Relaxed structures from a DFT study of B on Al's site at the As core of the 30° Shockley partial in AlAs (F-43m)

They can include metastable forms and reference structures, such as a clean host or a free molecule. Learned potentials proposed many of the starting structures, and made any amorphous part.

The defect in the dipole's cell (Al287As288B, charge -2), relaxed in r2SCAN:
576
Lattice="21.4726 -19.6914 0.9582 20.3661 19.6914 -0.876 0 0 16.0645" pbc="T T T"
As 12.512 9.405 -0.38
Al 14.847 10.221 -0.256
Al 28.835 10.31 -0.313
As 17.214 6.128 -0.21
As 24.209 6.155 -0.177
Al 19.538 6.948 -0.176
Al 26.523 6.985 -0.231
As 19.52 9.408 -0.187
As 26.517 9.452 -0.233
Al 21.843 10.228 -0.18
As 14.876 12.688 -0.229
Al 17.211 13.506 -0.152
Al 24.18 13.507 -0.169
Al 24.267 3.693 -0.122
As 21.857 12.686 -0.141
As 17.264 15.967 -0.06
As 24.186 15.963 -0.086
Al 22.091 0.407 0.023
Al 19.595 16.803 -0.034
Al 26.903 -2.864 0.221
Al 12.963 -2.992 0.261
As 29.34 -6.956 0.382
As 31.69 -3.598 0.37
B 10.753 -6.26 0.48
Al 31.67 -6.086 0.472
As 10.755 -4.144 0.47
As 8.684 -6.92 0.578
Al 6.13 -2.89 0.737
Al 34.046 -2.817 0.828
As 6.187 -0.43 0.95
Al 3.938 0.427 0.991
As 41.227 -0.424 1.075
Al 38.945 0.416 1.135
As 34.21 -0.371 1.228
As 4.238 2.878 1.22
Al 6.621 3.628 1.302
As 6.66 6.109 1.385
Al 34.54 3.759 1.485
As 34.58 6.209 1.526
Al 9.004 6.911 1.548
As 32.233 3.026 1.637
Al 11.345 10.256 1.605
As 11.438 2.78 1.655
As 13.706 6.121 1.701
Al 29.955 7.014 1.657
As 29.941 9.454 1.678
As 9.629 -0.706 1.772
Al 13.755 3.652 1.773
Al 27.722 3.689 1.827
As 20.717 6.139 1.838
As 27.664 6.15 1.771
Al 16.034 6.944 1.784
Al 23.034 6.959 1.829
As 16.024 9.408 1.763
As 23.012 9.416 1.821
Al 18.353 10.227 1.819
Al 25.331 10.238 1.778
As 25.375 12.688 1.797
As 30.079 -0.428 1.919
As 18.466 2.863 1.882
As 25.42 2.863 1.893
Al 20.779 3.681 1.896
As 18.371 12.688 1.857
Al 20.699 13.509 1.874
Al 23.053 16.805 1.941
As 23.257 -0.42 2.042
Al 11.807 0.347 2.001
Al 18.625 0.408 2.029
Al 25.561 0.405 2.005
As 20.732 15.968 1.963
As 16.34 -0.422 2.052
As 18.744 -16.812 2.213
Al 21.062 -15.983 2.178
As 11.772 -6.95 2.235
As 21.079 -3.69 2.182
Al 16.44 -2.875 2.188
Al 23.395 -2.876 2.182
As 21.135 -13.521 2.251
Al 16.523 -12.683 2.313
Al 23.462 -12.705 2.262
As 16.526 -10.23 2.34
As 23.486 -10.243 2.285
Al 18.839 -9.418 2.289
Al 25.818 -9.438 2.332
As 18.813 -6.962 2.272
As 25.808 -6.974 2.298
Al 14.124 -6.165 2.291
Al 21.131 -6.148 2.252
As 14.153 -3.717 2.273
As 28.095 -3.691 2.27
Al 30.419 -2.831 2.306
Al 32.211 0.673 2.304
Al 11.875 -9.406 2.404
Al 28.138 -6.152 2.366
Al 9.61 -3.103 2.399
As 30.496 -10.292 2.464
As 32.839 -6.951 2.512
Al 7.345 -6.184 2.581
Al 35.184 -6.161 2.728
As 7.267 -3.747 2.701
As 35.236 -3.698 2.818
Al 37.591 -2.885 2.917
Al 7.579 0.295 2.911
As 2.778 -0.422 2.967
Al 0.51 0.423 3.029
As 37.805 -0.429 3.13
Al 35.507 0.377 3.226
As 7.843 2.762 3.294
As 35.656 2.861 3.452
Al 33.415 7.054 3.536
Al 10.204 3.563 3.611
As 10.185 6.06 3.581
As 12.516 9.412 3.636
Al 31.142 3.838 3.677
As 31.1 6.272 3.666
Al 12.511 6.93 3.686
Al 28.783 10.257 3.7
As 14.962 2.858 3.819
As 28.888 2.867 3.824
As 17.222 6.139 3.806
As 24.193 6.139 3.838
Al 19.545 6.954 3.841
Al 26.503 6.966 3.783
As 19.527 9.413 3.827
As 26.476 9.419 3.781
Al 14.85 10.231 3.761
Al 21.85 10.233 3.832
As 14.874 12.699 3.79
Al 24.203 13.514 3.823
As 21.945 2.859 3.917
Al 17.28 3.679 3.872
Al 24.253 3.681 3.893
As 21.875 12.691 3.863
Al 17.21 13.512 3.869
As 24.207 15.969 3.914
As 26.692 -0.42 4.045
Al 15.154 0.403 4.031
Al 22.078 0.402 4.035
Al 28.993 0.387 3.963
As 17.261 15.974 3.967
Al 19.596 16.807 3.989
As 12.88 -0.436 4.085
As 19.776 -0.416 4.057
As 22.211 -16.807 4.176
Al 17.593 -15.99 4.238
Al 24.552 -15.986 4.189
As 17.589 -3.688 4.212
As 24.575 -3.698 4.212
Al 19.897 -2.872 4.177
Al 26.896 -2.869 4.245
As 17.662 -13.525 4.307
As 24.624 -13.523 4.269
Al 19.979 -12.704 4.269
Al 26.97 -12.734 4.338
As 26.997 -10.259 4.349
As 19.996 -10.242 4.295
Al 15.354 -9.404 4.35
Al 22.318 -9.427 4.291
As 15.291 -6.955 4.317
As 22.301 -6.967 4.268
Al 24.627 -6.156 4.291
Al 17.615 -6.143 4.264
Al 12.977 -2.891 4.264
As 13.032 -10.179 4.427
Al 29.332 -9.437 4.449
As 29.343 -6.955 4.397
Al 10.73 -6.203 4.392
As 31.703 -3.592 4.382
Al 31.674 -6.084 4.487
As 10.717 -3.777 4.456
As 8.418 -6.994 4.607
Al 6.152 -2.871 4.743
Al 34.081 -2.85 4.833
As 6.238 -0.414 4.871
Al 32.276 0.674 4.893
Al 3.975 0.421 4.954
As 41.213 -0.42 5.117
Al 38.917 0.414 5.179
As 4.253 2.875 5.221
As 34.41 -0.44 5.267
Al 6.638 3.621 5.293
As 6.668 6.106 5.384
Al 34.557 3.779 5.475
As 34.577 6.232 5.523
Al 9.009 6.913 5.558
Al 11.347 10.258 5.621
As 9.46 -0.552 5.739
As 11.438 2.807 5.684
As 32.274 3.007 5.656
As 13.709 6.133 5.72
Al 29.948 7.037 5.691
As 29.936 9.478 5.703
Al 13.75 3.665 5.796
Al 27.713 3.695 5.817
As 27.66 6.156 5.785
Al 16.037 6.951 5.801
Al 23.029 6.954 5.847
As 16.03 9.415 5.778
As 23.002 9.411 5.839
Al 18.359 10.23 5.833
Al 25.318 10.233 5.8
As 25.318 12.686 5.834
As 18.459 2.863 5.902
As 25.412 2.863 5.905
Al 20.775 3.677 5.916
As 20.712 6.136 5.857
As 18.385 12.691 5.868
Al 20.715 13.514 5.883
As 30.273 -0.362 5.962
Al 18.593 0.407 6.048
Al 25.527 0.404 6.031
As 20.758 15.973 5.973
Al 23.085 16.809 5.95
As 16.29 -0.409 6.078
As 23.233 -0.425 6.059
Al 11.638 0.356 6.056
As 18.737 -16.812 6.232
Al 21.06 -15.986 6.196
As 21.07 -3.693 6.197
Al 16.413 -2.864 6.211
Al 23.386 -2.879 6.199
As 21.135 -13.523 6.27
Al 16.523 -12.673 6.325
Al 23.463 -12.705 6.279
As 16.518 -10.219 6.349
As 23.489 -10.242 6.301
Al 18.833 -9.413 6.302
Al 25.822 -9.432 6.344
As 18.793 -6.957 6.276
As 25.816 -6.966 6.313
Al 21.116 -6.149 6.263
As 14.117 -3.686 6.297
As 28.121 -3.671 6.282
Al 30.449 -2.794 6.319
Al 14.158 -6.139 6.351
Al 28.148 -6.138 6.38
Al 9.544 -2.853 6.439
As 30.498 -10.291 6.478
Al 11.882 -9.396 6.471
As 11.851 -6.95 6.458
As 32.839 -6.95 6.529
Al 7.26 -6.173 6.633
As 7.267 -3.738 6.71
Al 35.183 -6.16 6.755
As 35.226 -3.696 6.859
Al 37.578 -2.875 6.943
Al 7.55 0.369 6.877
As 2.863 -0.417 6.977
Al 0.574 0.416 7.039
As 37.754 -0.414 7.182
Al 35.457 0.449 7.307
As 7.812 2.818 7.323
As 35.651 2.914 7.475
Al 10.184 3.584 7.623
As 10.182 6.077 7.602
Al 33.419 7.025 7.558
Al 31.117 3.771 7.667
As 31.108 6.221 7.67
Al 12.51 6.935 7.706
As 12.518 9.416 7.654
Al 28.777 10.278 7.722
As 14.949 2.859 7.84
As 28.851 2.888 7.83
As 17.216 6.138 7.825
Al 26.502 6.965 7.802
As 19.523 9.413 7.846
As 26.475 9.422 7.8
Al 14.855 10.229 7.777
As 14.887 12.694 7.805
Al 29.024 0.437 7.913
As 21.948 2.859 7.935
Al 17.27 3.676 7.892
Al 24.257 3.682 7.911
As 24.192 6.14 7.856
Al 19.54 6.953 7.859
Al 21.845 10.234 7.852
As 21.86 12.693 7.89
Al 17.224 13.511 7.881
Al 24.18 13.521 7.861
As 24.219 15.979 7.942
As 26.725 -0.413 8.03
As 17.278 15.971 7.972
Al 19.614 16.804 7.998
As 12.783 -0.417 8.134
As 19.77 -0.417 8.065
Al 15.084 0.404 8.067
Al 22.071 0.402 8.053
As 22.225 -16.81 8.185
Al 24.566 -15.992 8.193
As 17.585 -3.689 8.222
As 24.58 -3.695 8.223
Al 19.892 -2.872 8.191
Al 17.599 -15.978 8.258
As 17.66 -13.514 8.322
As 24.631 -13.527 8.281
Al 19.979 -12.699 8.285
Al 26.974 -12.731 8.339
As 19.993 -10.237 8.308
Al 22.317 -9.425 8.305
As 22.293 -6.965 8.28
Al 24.623 -6.155 8.303
Al 17.633 -6.144 8.292
Al 12.934 -2.864 8.301
Al 26.904 -2.864 8.252
As 26.998 -10.257 8.359
Al 15.356 -9.408 8.369
As 15.322 -6.957 8.357
As 29.342 -6.956 8.413
As 31.691 -3.598 8.402
As 13.042 -10.215 8.462
Al 29.333 -9.437 8.463
Al 10.693 -6.101 8.508
Al 31.672 -6.086 8.504
As 10.633 -3.643 8.512
As 8.404 -6.972 8.631
Al 6.177 -2.877 8.758
Al 34.047 -2.817 8.86
As 6.362 -0.42 8.899
Al 4.067 0.413 8.985
As 41.256 -0.424 9.114
Al 38.966 0.415 9.171
As 4.255 2.876 9.239
As 34.207 -0.371 9.26
Al 6.614 3.673 9.307
As 6.66 6.143 9.402
Al 34.536 3.773 9.516
As 34.57 6.228 9.558
Al 9.008 6.924 9.579
Al 11.349 10.261 9.639
As 11.405 2.792 9.699
As 32.233 3.029 9.667
As 13.7 6.121 9.74
Al 29.953 7.026 9.689
As 29.937 9.469 9.708
Al 13.729 3.648 9.816
As 27.663 6.151 9.802
Al 16.03 6.944 9.82
As 16.026 9.41 9.798
Al 25.318 10.236 9.819
As 30.079 -0.428 9.95
As 18.457 2.861 9.918
As 25.42 2.861 9.923
Al 20.772 3.677 9.931
Al 27.722 3.69 9.859
As 20.711 6.136 9.873
Al 23.027 6.955 9.864
As 23.002 9.413 9.857
Al 18.356 10.23 9.853
As 18.383 12.692 9.893
As 25.32 12.689 9.859
Al 20.714 13.514 9.914
Al 25.56 0.403 10.033
As 20.756 15.975 9.996
Al 23.084 16.811 9.973
As 16.296 -0.417 10.074
As 23.256 -0.423 10.064
Al 18.593 0.404 10.053
As 18.753 -16.812 10.242
Al 21.074 -15.987 10.206
As 21.075 -3.693 10.207
Al 16.408 -2.871 10.221
Al 23.392 -2.879 10.211
Al 11.593 0.35 10.166
As 21.14 -13.524 10.28
Al 16.518 -12.676 10.344
Al 23.468 -12.709 10.29
As 23.488 -10.246 10.314
Al 18.833 -9.415 10.32
As 18.796 -6.959 10.307
As 25.808 -6.976 10.325
Al 21.119 -6.15 10.284
As 14.112 -3.698 10.302
As 28.096 -3.692 10.301
Al 30.419 -2.831 10.337
Al 32.209 0.675 10.334
As 16.517 -10.222 10.369
Al 25.82 -9.44 10.357
Al 28.138 -6.152 10.395
Al 14.157 -6.147 10.377
As 30.499 -10.282 10.497
Al 11.88 -9.398 10.483
As 11.847 -6.95 10.525
As 32.843 -6.947 10.545
Al 9.561 -2.845 10.633
Al 7.262 -6.167 10.664
As 7.273 -3.728 10.748
Al 35.189 -6.159 10.76
As 35.241 -3.696 10.849
Al 37.597 -2.885 10.947
As 2.878 -0.413 10.985
Al 7.495 0.4 10.967
Al 0.579 0.415 11.052
As 37.809 -0.428 11.156
As 9.652 -0.525 11.279
Al 35.51 0.378 11.252
As 7.77 2.852 11.33
As 35.659 2.862 11.475
Al 10.154 3.567 11.638
As 10.175 6.066 11.621
Al 33.414 7.054 11.584
Al 31.142 3.837 11.707
As 31.099 6.27 11.694
Al 12.502 6.925 11.724
As 12.514 9.409 11.671
Al 28.781 10.253 11.737
As 17.216 6.134 11.841
Al 26.503 6.964 11.814
As 26.474 9.417 11.815
Al 14.848 10.229 11.794
As 14.875 12.698 11.823
As 14.952 2.842 11.855
As 21.947 2.857 11.948
As 28.887 2.866 11.856
Al 17.269 3.674 11.908
Al 24.253 3.68 11.924
As 24.193 6.137 11.87
Al 19.54 6.951 11.876
As 19.524 9.412 11.863
Al 21.848 10.233 11.872
As 21.875 12.692 11.916
Al 17.211 13.512 11.901
Al 24.203 13.515 11.898
Al 28.992 0.387 11.994
As 17.264 15.974 11.997
As 24.208 15.973 11.967
Al 19.601 16.807 12.016
As 19.784 -0.42 12.066
As 26.69 -0.421 12.074
Al 15.167 0.388 12.099
Al 22.084 0.4 12.056
As 22.224 -16.812 12.205
Al 24.563 -15.993 12.213
As 17.592 -3.695 12.228
As 24.575 -3.7 12.241
Al 19.898 -2.875 12.201
As 12.898 -0.447 12.168
Al 17.598 -15.991 12.265
As 17.665 -13.525 12.332
As 24.629 -13.527 12.298
Al 19.982 -12.706 12.296
As 19.998 -10.244 12.321
Al 22.32 -9.429 12.319
As 22.302 -6.969 12.294
Al 24.628 -6.159 12.32
Al 17.617 -6.148 12.317
Al 12.975 -2.895 12.334
Al 26.896 -2.87 12.276
Al 26.97 -12.723 12.366
As 26.996 -10.251 12.38
Al 15.354 -9.407 12.388
As 15.293 -6.96 12.399
As 29.344 -6.952 12.429
As 31.703 -3.59 12.413
As 13.032 -10.18 12.496
Al 29.333 -9.433 12.482
Al 31.675 -6.082 12.518
As 8.409 -6.998 12.647
Al 10.725 -6.203 12.626
As 10.706 -3.779 12.58
Al 6.156 -2.876 12.779
Al 34.082 -2.849 12.862
Al 32.274 0.673 12.922
As 6.28 -0.416 12.954
Al 4.007 0.418 13.034
As 41.228 -0.418 13.124
Al 38.928 0.413 13.198
As 34.409 -0.439 13.293
As 4.24 2.879 13.267
Al 6.603 3.668 13.336
As 6.655 6.138 13.43
Al 34.562 3.764 13.504
As 34.588 6.212 13.553
Al 9.003 6.92 13.595
As 11.383 2.739 13.71
As 32.275 3.004 13.686
Al 29.949 7.021 13.723
As 29.937 9.457 13.731
Al 11.345 10.259 13.654
Al 13.719 3.613 13.828
Al 27.713 3.692 13.849
As 13.689 6.094 13.754
As 27.659 6.152 13.816
Al 16.02 6.93 13.834
As 16.019 9.398 13.811
Al 25.327 10.23 13.84
As 18.468 2.861 13.931
As 25.413 2.862 13.936
Al 20.781 3.68 13.947
As 20.717 6.138 13.889
Al 23.034 6.956 13.88
As 23.009 9.412 13.875
Al 18.349 10.221 13.868
As 18.374 12.683 13.904
As 25.363 12.678 13.896
Al 20.701 13.509 13.924
As 30.271 -0.362 13.994
As 20.741 15.969 14.009
Al 23.064 16.809 13.99
As 16.372 -0.432 14.093
As 23.235 -0.424 14.086
Al 11.593 0.286 14.14
Al 18.647 0.406 14.072
Al 25.529 0.404 14.061
Al 21.065 -15.988 14.223
As 21.075 -3.693 14.222
Al 16.444 -2.886 14.24
Al 23.389 -2.879 14.228
As 18.742 -16.813 14.26
As 21.138 -13.524 14.298
Al 23.466 -12.707 14.307
As 23.49 -10.243 14.332
Al 18.84 -9.419 14.333
As 18.814 -6.963 14.311
As 25.817 -6.967 14.345
Al 21.13 -6.15 14.295
As 14.157 -3.732 14.319
As 28.12 -3.67 14.314
Al 16.529 -12.681 14.354
As 16.528 -10.229 14.378
Al 25.823 -9.434 14.379
Al 14.113 -6.174 14.438
Al 28.148 -6.137 14.413
Al 30.449 -2.795 14.35
As 30.496 -10.286 14.514
Al 11.873 -9.404 14.548
As 32.837 -6.949 14.561
As 11.764 -6.955 14.745
Al 7.327 -6.201 14.708
Al 9.571 -3.103 14.667
Al 35.18 -6.16 14.785
As 7.231 -3.767 14.763
As 35.224 -3.696 14.89
Al 37.576 -2.877 14.971
As 2.824 -0.418 15.011
Al 7.366 0.369 15.036
Al 0.544 0.42 15.065
As 37.755 -0.415 15.201
As 9.551 -0.695 15.265
Al 35.458 0.443 15.333
As 7.782 2.811 15.348
As 35.653 2.905 15.506
As 10.173 6.056 15.634
Al 33.429 6.989 15.588
Al 10.171 3.559 15.655
Al 31.117 3.762 15.7
As 31.11 6.209 15.702
Al 12.502 6.921 15.735
Al 29.023 0.434 15.947
As 14.954 2.825 15.864
As 28.85 2.885 15.863
Al 17.271 3.666 15.918
As 21.959 2.866 15.966
As 12.945 -0.519 16.096
As 19.797 -0.415 16.103
As 26.722 -0.413 16.064
Al 15.195 0.367 16.074
As 22.215 -16.809 16.224
Al 24.553 -15.987 16.237
Al 19.911 -2.872 16.223
Al 17.601 -15.982 16.288
As 24.624 -13.524 16.318
Al 19.982 -12.701 16.315
As 19.999 -10.24 16.34
Al 22.321 -9.425 16.337
As 22.302 -6.964 16.313
Al 17.656 -6.151 16.322
Al 24.629 -6.153 16.337
As 17.61 -3.697 16.255
As 24.58 -3.693 16.256
As 17.664 -13.518 16.353
Al 26.968 -12.732 16.393
As 26.995 -10.258 16.401
Al 15.368 -9.429 16.401
As 15.352 -6.98 16.388
As 13.064 -10.262 16.492
Al 29.33 -9.437 16.499
